N on O's site in amorphous InGaZnO4 (cooled at 270 K/ps), at an O site originally bonded to Zn at 1.87 Å, Zn at 1.98 Å, In at 2.08 Å, In at 2.22 Å
functional: DD-PBE0
remark: a learned potential made the glass; not checked against measurements, and a related check on crystals missed; a single hole may be bound too weakly; one site in one model
transition level below conduction band (0/-1): 1.41 eV
transition level above valence band (0/-1): 1.88 eV